First-principles data

r²SCAN+SOC run on intermetallic Rh2PtIn (#139), neutral In antisite on the Pt site (InPt), 32-atom supercell, referenced to the pure elements finished: energy of formation = -0.70 eV
PBEsol+SOC run on intermetallic CrIr5(10-10) (#189), film thickness 4.1 Å finished: E_surf = 3.44 J/m^2
PBEsol run on Sc2IrAg (P4/mmm), Pt substituting for Ag, 1 in 8 finished: mean density of states in a window of roughly ±0.4 eV centred on EF = 0.595 states/eV per atom
r2SCAN run on ZrTe2 (C2/m), (010) surface, 3.9 Å film finished: E_surf = 0.36 J/m^2
LDA run on Mg2FeGa3 (P63/mmc), (10-10) surface, 4.5 Å film (remark: doubtful: it includes the strain energy of another functional's geometry) finished: E_surf = 1.10 J/m^2
PBEsol+DMFT run on intermetallic MgZrNi2(010) (#38), film thickness 5.0 Å finished: largest local d moment surviving at long times in the paramagnet = 0.107 μB, max. instantaneous d moment = 1.015 μB, quasiparticle mass enhancement factor m*/mb = 1.220
r²SCAN+rVV10 run on zirconium titanium tin sulfide ZrTi2Sn2S10 (#156), N-for-S substitution (NS) (site 6 of 10), substituted fraction x = 1/30 finished: substitution energy E_sub = 2.79 eV
r2SCAN run on intermetallic TiMnIrZn, (110) slab, ≈8 Å thick, Ti → Hf substitution at the outermost Ti sites finished: calculated bandgap energy = 0.00 eV
HSE06 run on intermetallic La2PdAl6, (10-10) slab, ≈10-Å-thick layer, indices in the ordered crystal's lattice basis finished: mean density of states in a window of roughly ±0.2 eV centred on EF = 0.363 states/eV per atom
r²SCAN+SOC run on barium iridium gallium nitride Ba2IrGaN (#123) finished: mean density of states in a window of roughly ±0.4 eV centred on EF = 0.584 states/eV per atom
BEEF-vdW run on HfNb2CN2 (#107), P-for-C substitution (PC), substituted fraction x = 1/5 (remark: doubtful: it includes the strain energy of another functional's geometry) finished: substitution energy E_sub = 1.64 eV
r2SCAN run on intermetallic HfRhNiSn (#216) finished: V/N = 16.1 Å^3/atom
BLYP run on tantalum cobalt nickel silicide TaCo2NiSi5 (#156), (11-20)-oriented surface, film thickness 7.6 Å finished: workfunction = 4.39 eV
r2SCAN run on intermetallic Rh2AuIn (#123) finished: unit-cell parameter a = 4.412 angstrom, c = 3.301 angstrom
rMS-RPBEl run on magnesium vanadium iron oxide Mg6VFeO8 (#123), neutral vanadium antisite on the Mg site (site 3 of 3), 32-atom simulation cell (remark: doubtful: the cells may differ in a second way, such as a distortion that only some of them made, so their differences needn't come from the stated change) finished: mean density of states in a window of roughly ±0.4 eV centred on EF = 0.210 states/eV per atom, spin polarization near the Fermi level = 25.46 %
HSE06 run on Ca2PF(010) (#59), film thickness 10.6 Å (remark: doubtful: it includes the strain energy of another functional's geometry) finished: E_surf = 0.83 J/m^2